PBEsol ΔSCF on r2SCAN+rVV10 geometries run on α-cristobalite SiO2(101) with a surface OCH3 density of 4.9 nm⁻², surface O atom (bonded to 2 Si; 2.3 Å below the surface's top heavy atom; one of 4 alike) (remark: its lab check passed, but had no case like this) finished: core-level O 1s binding energy (from the vacuum level, calibrated to one measured line) = 537.05 eV, core-level O 1s binding-energy shift (relative to the substrate's own line) = 0.19 eV
RPBE ΔSCF on r2SCAN+rVV10 geometries run on (2×2)-O_fcc/Ir(111) at θ_O = 0.25, surface O atom (bonded to H, and to P of the adsorbate; 1.8 Å above the adsorbate-free surface's top heavy atom) beside reacted PH3 (split into HP (on Ir and O), OH (with O from the slab, with no bond to the surface) and H (on Ir)), adsorbate coverage of 0.98 per nm² (remark: its lab check passed, but had no case like this; other products may be lower) finished: core-level O 1s binding energy (from the Fermi level, calibrated to one measured line) = 531.96 eV